| Compound | Space group | System | Method | Remark | Result |
|---|---|---|---|---|---|
| MnP-type palladium monosilicide | - | (0 1 0) slab, 5.2 Å slab | r2SCAN | doubtful: it includes the strain energy of another functional's geometry | E_surf 1.4 J/m2 |
| Al2TeSe | R3m | sheet, 2 layers | r²SCAN+rVV10 | doubtful | IP 5.3 eV |